Computed values

Q: What does PBEsol give for Ca2Pd3Si (space group R-3m)?
A: The second-order elastic constant C33 is 198.3 GPa, the second-order elastic constant C44 is 25.85 GPa, the intraband plasma frequency ωp (isotropic average) is 4.047 eV, the intraband plasma frequency ωp (E ∥ ab) is 3.273 eV, the intraband plasma frequency ωp (E ∥ c) is 5.264 eV and the (ρλ)_avg over directions is 21.05 10⁻¹⁶ Ω m².

Task: estimate the PBEsol result for B4N2PAs (space group P3m1).
Answer: second-order elastic constant C33 618.0 GPa, second-order elastic constant C44 144.4 GPa, polycrystalline Poisson's ratio ν (Hill average) 0.209, Vickers hardness (empirical model) 22.26 GPa, polycrystalline longitudinal elastic wave velocity vl 9.977 km s⁻¹ and isotropic aggregate VS 6.050 km s⁻¹

Task: estimate the PBEsol result for GaB4P5 (space group R3m).
Answer: second-order elastic constant C33 330.6 GPa, second-order elastic constant C44 72.75 GPa, polycrystalline Poisson's ratio ν (Hill average) 0.234, Vickers hardness (empirical model) 13.37 GPa, polycrystalline longitudinal elastic wave velocity vl 8.628 km s⁻¹ and isotropic aggregate VS 5.083 km s⁻¹

Task: estimate the PBEsol result for SrCaNCl (space group R-3m).
Answer: second-order elastic constant C33 103.3 GPa, second-order elastic constant C44 32.30 GPa, polycrystalline Poisson's ratio ν (Hill average) 0.245, polycrystalline longitudinal elastic wave velocity vl 5.407 km s⁻¹, isotropic aggregate VS 3.144 km s⁻¹ and Debye temperature derived from elastic moduli 380.4 K

Q: What does HSE06 give for Nb3Zn2In (space group P4/mmm)?
A: The second-order elastic constant C33 is 210.8 GPa, the second-order elastic constant C44 is 112.4 GPa, the polycrystalline Poisson's ratio ν (Hill average) is 0.306, the polycrystalline longitudinal elastic wave velocity vl is 5.286 km s⁻¹, the isotropic aggregate VS is 2.797 km s⁻¹ and the Debye temperature derived from elastic moduli is 361.6 K.

Task: estimate the PBEsol result for LaRh2Si2N (space group I4/mmm).
Answer: second-order elastic constant C33 348.8 GPa, second-order elastic constant C44 69.94 GPa, polycrystalline Poisson's ratio ν (Hill average) 0.308, polycrystalline longitudinal elastic wave velocity vl 6.219 km s⁻¹, isotropic aggregate VS 3.273 km s⁻¹ and Debye temperature derived from elastic moduli 436.0 K

Q: What does PBEsol give for Ca2AgAl7 (space group P-4m2)?
A: The second-order elastic constant C33 is 143.0 GPa, the second-order elastic constant C44 is 41.43 GPa, the polycrystalline Poisson's ratio ν (Hill average) is 0.253, the polycrystalline longitudinal elastic wave velocity vl is 6.087 km s⁻¹, the isotropic aggregate VS is 3.501 km s⁻¹ and the Debye temperature derived from elastic moduli is 423.8 K.

Q: What does PBEsol give for PtCu6Zn (space group P4/mmm)?
A: The second-order elastic constant C33 is 219.1 GPa, the second-order elastic constant C44 is 89.88 GPa, the polycrystalline Poisson's ratio ν (Hill average) is 0.345, the polycrystalline longitudinal elastic wave velocity vl is 4.809 km s⁻¹, the isotropic aggregate VS is 2.337 km s⁻¹ and the Debye temperature derived from elastic moduli is 340.8 K.

Q: What does PBEsol give for ZrTiZn (space group P4/nmm)?
A: The second-order elastic constant C33 is 140.6 GPa, the second-order elastic constant C44 is 68.27 GPa, the intraband plasma frequency ωp (isotropic average) is 3.761 eV, the intraband plasma frequency ωp (E ∥ ab) is 4.231 eV, the intraband plasma frequency ωp (E ∥ c) is 2.575 eV and the (ρλ)_avg over directions is 10.78 10⁻¹⁶ Ω m².

Q: What does PBEsol give for Ba2SrSc4O9 (space group R-3m)?
A: The second-order elastic constant C33 is 271.1 GPa, the second-order elastic constant C44 is 47.41 GPa, the ω_max(Γ) of the simulation cell is 741.6 cm-1, the polycrystalline Poisson's ratio ν (Hill average) is 0.280, the polycrystalline longitudinal elastic wave velocity vl is 6.542 km s⁻¹ and the isotropic aggregate VS is 3.619 km s⁻¹.

Task: estimate the HSE06 result for MoWO5 (space group I4mm).
Answer: second-order elastic constant C33 154.7 GPa, second-order elastic constant C44 16.91 GPa and polycrystalline Poisson's ratio ν (Hill average) 0.350

Task: estimate the PBEsol result for Zr4Hf4SiGe3 (space group I4mm).
Answer: second-order elastic constant C33 283.8 GPa, second-order elastic constant C44 71.18 GPa, polycrystalline Poisson's ratio ν (Hill average) 0.304, polycrystalline longitudinal elastic wave velocity vl 4.659 km s⁻¹, isotropic aggregate VS 2.471 km s⁻¹ and Debye temperature derived from elastic moduli 306.9 K

Q: What does PBEsol give for Li3BiS4 (space group I-42m)?
A: The second-order elastic constant C33 is 37.71 GPa, the second-order elastic constant C44 is 17.20 GPa, the ω_max(Γ) of the simulation cell is 402.1 cm-1, the polycrystalline Poisson's ratio ν (Hill average) is 0.340, the polycrystalline longitudinal elastic wave velocity vl is 3.616 km s⁻¹ and the isotropic aggregate VS is 1.783 km s⁻¹.

Task: estimate the AM05 result for Rb2ZnH4 (space group I4/mmm).
Answer: second-order elastic constant C33 25.76 GPa, polycrystalline Poisson's ratio ν (Hill average) 0.188, polycrystalline longitudinal elastic wave velocity vl 3.213 km s⁻¹, isotropic aggregate VS 1.991 km s⁻¹ and Debye temperature derived from elastic moduli 256.2 K

Task: estimate the PBEsol result for Ta3Nb3CN2 (space group P3m1).
Answer: second-order elastic constant C33 456.9 GPa, second-order elastic constant C44 120.7 GPa, polycrystalline Poisson's ratio ν (Hill average) 0.285, polycrystalline longitudinal elastic wave velocity vl 6.098 km s⁻¹, isotropic aggregate VS 3.341 km s⁻¹ and Debye temperature derived from elastic moduli 466.3 K

Q: What does HSE06 give for Ba2CoZnN (space group P4/mmm)?
A: The second-order elastic constant C33 is 234.9 GPa, the second-order elastic constant C44 is 20.06 GPa, the polycrystalline Poisson's ratio ν (Hill average) is 0.283, the polycrystalline longitudinal elastic wave velocity vl is 3.986 km s⁻¹, the isotropic aggregate VS is 2.192 km s⁻¹ and the Debye temperature derived from elastic moduli is 253.4 K.